r²SCAN+U+rVV10 gives K2MnI2Cl2 (C2/m) an electron mass (along b) of 1.0 m_e, an electron mass (at 6° from c) of 11 m_e and an electron mass (at 6° from the normal to the bc plane) of 22 m_e.
r²SCAN+rVV10 predicts that KNa2AgCl4 (Cmcm) has an electron mass (along a) of 0.44 m_e, an electron mass (along c) of 0.51 m_e and an electron mass (along b) of 0.52 m_e.